- Cd₂Mg₃Se₉Zn₄ (space group Cm, No. 8): DFT-PBEsol ΔE_f -0.82 eV atom⁻¹
- Mn₂PbSc₂Si (space group Imma, No. 74): optB88-vdW (remark: doubtful: it includes the strain energy of another functional's geometry) ΔE_f -0.20 eV atom⁻¹
- Y4SiGeS2 (space group I-4m2): MACE-MPA-0 (machine-learned potential) ΔE_f -1.48 eV atom⁻¹
- Br₆CaLiMgNa (space group R3, No. 146): DFT-r2SCAN ΔE_f -2.00 eV atom⁻¹
- Ca4Ag4BiSb3 (space group Pm): TM (remark: doubtful: it includes the strain energy of another functional's geometry) ΔE_f -0.65 eV atom⁻¹
- GaGeY (space group P3m1, No. 156): OFR2 (remark: doubtful: it includes the strain energy of another functional's geometry) ΔE_f -0.71 eV atom⁻¹
- K3NbSe2Te2 (space group Fmm2): optPBE-vdW (remark: doubtful: it includes the strain energy of another functional's geometry) ΔE_f -1.02 eV atom⁻¹
- KRhSe₂ (space group R3m, No. 160): BEEF-vdW ΔE_f -0.70 eV atom⁻¹
- trinickel boride (Ni₃B) (space group I4̄2m, No. 121): DFT-HSE06 (remark: doubtful: it includes the strain energy of another functional's geometry) ΔE_f -0.10 eV atom⁻¹; vs expt.: Ni3B (orthorhombic, Pnma): formation enthalpy -88.9 kJ/mol (298 K)
- As₃Be₂Ge₂P (space group C2, No. 5): MACE-MPA-0+D3(BJ) (machine-learned potential) ΔE_f -0.17 eV atom⁻¹
- Ac₄AsCd₄O₄P₃ (space group I4mm, No. 107): rSCAN (remark: doubtful: it includes the strain energy of another functional's geometry) ΔE_f -2.01 eV atom⁻¹
- K₂NbO₆Ta (space group I4mm, No. 107): WC ΔE_f -2.67 eV atom⁻¹
- NiPt3Ge2 (space group Pmc21): DFT-HSE06 ΔE_f -0.46 eV atom⁻¹
- CuAlSeTe (space group Cc): BLYP (remark: doubtful: it includes the strain energy of another functional's geometry) ΔE_f -0.58 eV atom⁻¹
- Mo₃Si₂W₃ (space group R32, No. 155): DFT-PBEsol ΔE_f -0.24 eV atom⁻¹
- Au₄InSi₃Sr₂ (space group P4̄m2, No. 115): DFT-HSE06 (remark: doubtful: it includes the strain energy of another functional's geometry) ΔE_f -0.46 eV atom⁻¹